* intermetallic V8Zn (space group No. 139), [100] axis strained uniaxially by +0.5%: DFT-r2SCAN mean atomic volume 13 Å^3/atom
* manganese molybdenum fluoride (MnMoF6) (space group No. 194): DFT-r2SCAN mean atomic volume 14 Å^3/atom
* calcium bismuth niobium oxide (Ca2BiNbO6) (space group No. 12), [010] axis strained uniaxially by -1%: SevenNet-0 (machine-learned potential) mean atomic volume 14 Å^3/atom
* α-CsReO4 (space group I41/amd), at 2 GPa: DFT-PBEsol mean atomic volume 19 Å^3/atom
* Ag1 Cu1 O4 Sb2 (space group No. 31): DFT-PBEsol mean atomic volume 14 Å^3/atom
* Mg2MnSe3 (space group Imm2), spins parallel: DFT-PBEsol mean atomic volume 26 Å^3/atom
* cesium cadmium cobalt hydride (CsCdCoH6) (space group No. 149), pressure: 12 GPa: DFT-r2SCAN mean atomic volume 11 Å^3/atom
* Mo4 S5 Se2 Te1 (space group No. 8): r²SCAN+rVV10 mean atomic volume 21 Å^3/atom